First-principles data

Ge in −3% strained Si(001) in the presence of Sb (Δμ = −0.31 eV) by VASP (PBE) => surface energy 0.683 J/m², clearing potential -0.811 eV, distance to a phase boundary 0.50 eV, segregation energy -0.104 eV